Computed values

| Crystal | Symmetry | Functional | Result |
|---|---|---|---|
| AuIBr | P-1 | r²SCAN+rVV10 | spectral width of the hyperbolic regime 0.65 eV; mean imaginary part of the interband dielectric function from 800 to 2500 nm 6.2 |
| C22H4F8O2 | No. 2 | r²SCAN+rVV10 | distance between the nearest carbon and hydrogen atoms 1.08 Å; distance between the nearest carbon and oxygen atoms 1.22 Å; distance between the nearest carbon and fluorine atoms 1.33 Å; distance between nearest carbon atoms 1.37 Å |